LDA predicts that Mn2Pd3Ag4Au2 (space group C2/m) (no spin) has a density of states N(E) averaged over approximately E_F ± 0.4 eV of 1.536 states/eV per atom. r²SCAN+SOC predicts that the yttrium titanium nitride Y3TiN (space group Pm-3m) (remark: doubtful) has a density of states N(E) averaged over approximately E_F ± 0.2 eV of 0.562 states/eV per atom and a largest local magnetic moment (spin contribution) of 1.574 μ_B.